DFT results

the reaction RhCl(CO)2* → Rh(CO)2* + Cl* on Al/Rh-terminated RhAl(110) precovered with 5.9 Cl per nm², 1.01 nm² cell; r²SCAN+rVV10//rev-vdW-DF2 (remark: the same calculation in rev-vdW-DF2 missed its lab check on clean surfaces' barriers; the saddle has no imaginary mode on a rigid slab); ETS − E(gas-phase reactant): -2.24 eV
2H-WSe2 (P63/mmc) with a substitutional P_Se density of 6.7×10²⁰ cm⁻³ (2.08% of the Se sublattice), bulk layered host at its undoped r2SCAN+rVV10 lattice constants, regularly spaced neutral dopants, without spin-orbit effects; TASK on r²SCAN+rVV10 geometries (remark: not checked against measurements); energy of the conduction valley at 0.25 of the way from K to H relative to the band edge in the undoped host: 0.096 eV; change in the conduction valley energy at 0.25 of the K→H path relative to the band edge due to doping: -0.021 eV; Ev − Ev,K (undoped host): 0.222 eV; doping-induced change in the energy separation between the valence band maximum and the valence valley at K: 0.055 eV
Si(110), with one H on each top Si atom, etch step (*Si)(*SiH)2Si(NH2) + H2O(g) → (*Si)(*SiH)Si(NH2)(OH) + *SiH2 (H2O breaking the Si-Si chain bond), 1.25 nm² cell; HSE06-D3(BJ)//r²SCAN+rVV10 with a ωB97M-V cluster correction (remark: r2SCAN+rVV10 missed its lab check on barriers); activation energy Ea with respect to the adsorbed reactant state: 2.40 eV; energy of the transition state with respect to the infinitely separated reactants: 2.13 eV; reverse barrier: 1.91 eV
rhombohedral moly disulfide, palladium dopant on a molybdenum site; r²SCAN+rVV10 with HSE06 band edges (remark: a lower state may be missing); ZPL energy for electron capture by the 0 charge state: 0.78 eV; relaxation energy for electron capture in charge state 0: 0.03 eV; photoluminescence linewidth at room temperature for recombination of a conduction-band electron with the defect in charge state 0: 0.09 eV